Calculated properties

At the a mean-field microkinetic model on rev-vdW-DF2 (worse than guessing on published processes) level, the thermal ALD cycle IrCl(CO)₃ / purge / CH₃CH₂OH / purge for Ir on Ir(111) (doses: 10 Pa for 2 s then 100 Pa for 10 s, with 5 s purges) (remark: this model missed its lab check; the model has no sink for the precursor's carbon, so any that stays limits growth; by-products leave only because the model's crowding weakens their binding; unlimited, CVD-like growth from an endless supply of gas, with solid C favoured) shows a net growth per cycle (GPC) of Ir at 300 °C of 37 atoms/nm² and a net growth per cycle (GPC) of Ir at 400 °C of 1700 atoms/nm².

According to rev-vdW-DF2//r2SCAN+rVV10, the reaction Ni(CH3)* + Cl* + CH4(g) → Ni(CH3)2* + HCl(g) at a top Ni atom (originally bonded to 5 Cl) on NiCl₂ (101̄4) (1.44 nm^2 surface supercell) (remark: not checked against measurements; another spin state is close in energy; includes a rearrangement of the surface; its electronic state is in doubt) has a ΔE of ligand uptake of 1.20 eV.

According to LAK on r2SCAN geometries, an O atom (bonded to 1 In, 1 Ga and 1 Zn; to 2 In, 1 Ga and 1 Zn without the defect; 2.94 Å from the defect) at an O vacancy holding one H (charge +1; as H on metal; the missing O was bonded to 1 In and 2 Ga; nearest metals Ga at 1.7 Å, In at 2.2 Å, Ga at 2.5 Å, Zn at 3.0 Å and Ga at 3.5 Å) in amorphous InGaZnO₄ with a low mass density of 5.53 g cm⁻³ (remark: such values missed their lab check; a learned potential made the glass) has a ¹⁷O C_Q of 3.56 MHz.

At the LAK on r2SCAN geometries level, an O atom (neighbours Ga at 1.87 Å (which has 3 O), Zn at 1.96 Å (4 O), Zn at 2.08 Å (4 O), In at 2.18 Å (6 O); 2.85 Å from the defect) at an O vacancy (charge +1; the missing O was bonded to 3 Ga; nearest metals Ga at 1.8 Å, Ga at 1.9 Å, Ga at 2.1 Å, Zn at 2.7 Å and Ga at 3.6 Å) in amorphous In-Ga-Zn oxide (In:Ga:Zn = 1:2:1) (remark: a learned potential made the glass; this form is never the stable one in HSE06) shows a s-orbital spin population in the atom's PAW sphere of 0.007 electrons and a p-orbital spin population in the atom's PAW sphere of 0.059 electrons.

According to r2SCAN+rVV10, the reaction SiH2Cl2(g) + H* → SiHCl2* + H2(g) (exchange with a surface group; the two bonds swap partners) at a surface Ge atom on Ge(001)-(2×1):H (periodic surface cell, 2.56 nm²) has a change in activation energy on including ZPE, with the adsorbed state as the initial state of -0.07 eV, a ΔZPE of the transition state relative to the separated reactants of -0.05 eV, a ΔE_ZPE of adsorption, prior to reaction of 0.02 eV and a change in zero-point energy from the separated reactants to the separated products of -0.13 eV.

According to r²SCAN, an O atom (neighbours Ga at 1.85 Å (which has 4 O), Ga at 1.93 Å (4 O), Zn at 1.97 Å (4 O); 3.58 Å from the defect) at an O vacancy holding one H (charge -1; as H on metal; the missing O was bonded to 2 In and 1 Ga; nearest metals Ga at 1.8 Å, In at 1.8 Å, In at 2.0 Å, Ga at 3.2 Å and Ga at 3.2 Å) in amorphous oxide with a metal composition of In:Ga:Zn = 1:3:2 (remark: such values missed their lab check; a learned potential made the glass; it may ionize in a larger cell; metals trap two of the electrons, and in HSE06 such forms are almost never as stable as charge +1) has a ¹⁷O C_Q of 4.68 MHz and a η (EFG) of 0.47.

According to transition-state theory on rev-vdW-DF2//r2SCAN+rVV10, the etch step (*O)Si(CH3)3 + HF(g) + NH3(g) → (*O)SiF(CH3)2 + CH4(g) + NH3(g) (HF replacing CH3, with NH3 as the proton's relay) on TMS-capped α-cristobalite SiO₂(101) (2.4 OTMS/nm², 2.4 OH/nm²) (1.63 nm^2 surface supercell) (remark: r2SCAN+rVV10 missed its lab check on barriers; a higher saddle may lie on the way) has a log10 of the rate constant (s⁻¹) from the adsorbed state at 25 °C of -24.0, a log10 of the rate constant (s⁻¹) from the adsorbed state at 250 °C of -8.2 and a log10 of the rate constant (s⁻¹) from the adsorbed state at 600 °C of 0.2.

According to RPBE//rev-vdW-DF2, RhO(CH₂CHCH₂)* → RhO* + CH₂CHCH₂* on Rh(211) (remark: this method puts whole depositions too far uphill) has an energy change of the surface reaction, each species adsorbed on its own of -0.65 eV.